DFT results

Crystal; Case; Functional; Remark; Result
low-density a-InGaZnO4 model with ρ = 4.75 g·cm⁻³; "In atom (neighbours O at 2.06, 2.16 and 2.18 Å; H at 1.97 Å; nearest metal Zn at 2.80 Å; 1.59 Å from the defect) with the most spin in its sphere at an O vacancy holding one H (charge 0; as H on metal; the missing O was bonded to 2 In and 1 Zn; nearest metals In at 1.6 Å, Zn at 2.4 Å, In at 2.4 Å, Ga at 3.0 Å and In at 3.7 Å)"; HSE06 on r2SCAN geometries; "not checked against measurements; a learned potential made the glass; it may ionize in a larger cell; this method's Ga and In couplings were 30 to 70% too small in two measured radicals; the isotropic part lacks core polarization; this form is never the stable one in HSE06"; "¹¹⁵In isotropic hyperfine coupling constant 2997 MHz; principal hyperfine parameter Aii of ¹¹⁵In (smallest in magnitude) 2912 MHz; ¹¹⁵In hyperfine coupling tensor principal component (intermediate in magnitude) 2919 MHz; largest-magnitude eigenvalue of the In-115 hyperfine matrix 3161 MHz"
gas-phase dissociative ionization e⁻ + Zr(NCO)(NMe2)3 → Zr(NCO)(NMe2)2⁺ + NMe2 + 2 e⁻; -; PBE0-D3(BJ)//ωB97X-D3(BJ); not checked against measurements; thermochemical threshold Eth(0 K) 9.55 eV
Na/Ta co-doped CaTiO3 perovskite (2 Na replacing Ca and 2 Ta replacing Ti per 8 f.u.); one SQS supercell relaxed to zero stress, P1 symmetry, pseudocubic a ≤ b ≤ c; r2SCAN+rVV10; "this method missed its lab check; the perovskite cell's tilts and polarity may come from its cation order; the cell is polar, so this may be a frozen ferroelectric's response; its force constants are noisier than usual"; "wavenumber of the soft transverse optical phonon polarised along a 61 1/cm; soft TO mode frequency for E ∥ b 61 1/cm; soft-mode wavenumber along c 241 1/cm; soft-mode fraction of the ionic dielectric constant along a 0.22; soft-mode fraction of the ionic dielectric tensor component ε_ion,bb 0.70; Δε_soft/ε_ion along c 0.20"
initially clean, unterminated 4H-SiC(11-20) after adsorbing 29.8 nm⁻² of F; removal of one surface atom as SiF4(g), A = 1.07 nm² per surface cell; rev-vdW-DF2//r2SCAN+rVV10; "not checked against measurements; a rebuilt layer, which a real surface needn't reach; an upper bound"; E_rem, lowest value among the sites found, any ligands sourced from the surface -0.79 eV